Computed values

r2SCAN+U shifted to the HSE06 gap predicts that VErO3 (space group #62) has a Δn(λ → ∞) of 0.080, a Δn at 589 nm of 0.144 and a direct-transition absorption onset at α = 1 × 10⁴ cm⁻¹ of 2.47 eV.